CaIrCuSi2 in No. 119 was studied in SOGGA11, where its volume equals 17 Å³/atom. Within r²SCAN+D4, two-layer pseudowollastonite (CaSiO3) in No. 15 is found to have a theoretical band gap of 5.5 eV. Within mBEEF, LaInSe2 in Amm2 is found to have an energy of formation of -1.4 eV/atom. MoCuAl in No. 129 was studied in MACE-MPA-0 (machine-learned potential) (remark: without LO-TO splitting), where its top optical phonon equals 277 cm-1. Within OFR2, Mo7Ge in Pm-3 is found to have a volume of 15 Å³/atom. thortveitite-type In2Si2O7 (uniaxial [001] strain of +2%) was studied in HSE06, where its longest distance from O to its first shell of neighbours equals 1.637 Å and its mean transverse strain equals -0.666 %. Within PBEsol, Mg3Hg3Zn2O8 in P4mm is found to have an energy of formation of -1.3 eV/atom. Li3PSe4 in No. 215 was studied in SCAN+rVV10, where its energy of formation equals -0.9 eV/atom. Pt4Pd6LiCu in No. 139 was studied in PBEsol (remark: without LO-TO splitting), where its top optical phonon equals 427 cm-1. Within r2SCAN, SrC2N2Se2 in No. 15 is found to have a volume of 21 Å³/atom. Within PBEsol, Cd3MgS3Se in R3m is found to have a volume of 25 Å³/atom. Cs2MgPbTe4 in No. 121 was studied in PBEsol+D3 (remark: without LO-TO splitting), where its top optical phonon equals 249 cm-1.